Calculated properties

Task: estimate the PBEsol result for BaSrCa₂Sb₂O (I4mm).
Answer: enthalpy of formation -1.70 eV per atom

Task: estimate the r²SCAN result for TiNb₅ (C2/m).
Answer: lowest q = 0 optical phonon frequency ν_opt (minus sign if imaginary) 107.2 1/cm

Task: estimate the HSE06 result for Rb5HBr3F (Cm).
Answer: lowest q = 0 optical phonon frequency ν_opt (minus sign if imaginary) 27.28 1/cm

Q: What does HISS give for W₂GaC (R3m)?
A: The atomic volume is 12.9 A^3/atom.

Task: estimate the r²SCAN result for ordered Cd₀.₅Zn₀.₅GeBi₂ (I-4) (-4.5% (001) biaxial strain, out-of-plane dimension fixed).
Answer: nearest-neighbor distance averaged over all atoms 2.671 Å, minimum first-shell distance around Bi 2.641 Å and maximum first-shell Bi–neighbour separation r_max 2.781 Å

Task: estimate the r²SCAN result for YLuH₄ (P4/mmm) (SL with (m, n) = (1, 1)).
Answer: enthalpy of formation -0.79 eV per atom

Task: estimate the rVV10 result for Sn₃ZnO₄ (Amm2).
Answer: enthalpy of formation -1.36 eV per atom

Q: What does r2SCAN+D3(BJ)-ATM give for HfTi₂SiC₄ (P3m1)?
A: The calculated E_gap is 0.91 eV.

Q: What does MACE-MPA-0 (machine-learned potential) give for ordered Sn₀.₂₅Ge₀.₅Si₀.₂₅O₂ (P2/m) (remark: without LO-TO splitting)?
A: The maximum zone-center phonon frequency (no LO-TO splitting) is 807 1/cm.

Task: estimate the PBEsol result for Ti₃MoSi₂ (P-3m1).
Answer: lowest q = 0 optical phonon frequency ν_opt (minus sign if imaginary) 145.6 1/cm, e-ph resistivity at 300 K (I ∥ ab) 73.92 μΩ cm, 300 K lattice-scattering resistivity along c 47.94 μΩ cm, λ 0.644 and mean free path of electrons at 300 K 2.348 nm

Q: What does r²SCAN give for AuRhTe₂ (R-3m)?
A: The lowest q = 0 optical phonon frequency ν_opt (minus sign if imaginary) is 53.88 1/cm.

Q: What does r²SCAN give for BaV₂PdO₈ (P-3) ((11-20) biaxial strain, ε = -2%) (remark: without LO-TO splitting)?
A: The maximum zone-center phonon frequency (no LO-TO splitting) is 949 1/cm.

Q: What does PBEsol+U give for RbMoSeO₆ (P312) (remark: doubtful: a missing or small moment may come from starting with too little spin, or none)?
A: The density of states within about 0.2 eV of the Fermi energy is 0.203 states/eV per atom.

Task: estimate the PBEsol result for InB3P2Sb2 (C2).
Answer: enthalpy of formation 0.20 eV per atom

Task: estimate the optPBE-vdW result for ordered Cs₀.₅Na₀.₅Cl (P4/nmm) (remark: without LO-TO splitting).
Answer: maximum zone-center phonon frequency (no LO-TO splitting) 234 1/cm

Task: estimate the PBEsol result for MgZn₂WN₄ (I-42m).
Answer: elastic constant C33 189.7 GPa, elastic constant C44 81.29 GPa, Voigt-Reuss-Hill Poisson ratio ν_VRH 0.315, polycrystalline P-wave velocity 5.913 km s⁻¹, speed of sound (shear waves, polycrystal) 3.075 km s⁻¹ and elastic-constant Debye temperature TD 444.1 K